| formula | space group | functional | volume-normalised absorption cross-section of a small spherical particle in water over 400–700 nm [μm²/μm³] | volume-normalised absorption cross-section of a small spherical particle in water over 700–1350 nm [μm²/μm³] |
|---|---|---|---|---|
| CaRuIrAs2 | #119 | r2SCAN | 18 | 5.8 |
| Ta3NiB3 | #63 | r2SCAN | 12 | 5.4 |